First-principles data

At the r²SCAN level, amorphous Al52Sc27Mg21 oxide (remark: a learned potential made the glass) shows an energy of formation (E_form) of -3.224 eV atom⁻¹. According to r2SCAN+D3, glassy Te0.77Sb0.17As0.06 (remark: a learned potential made the glass) has an energy of formation (E_form) of 0.052 eV atom⁻¹.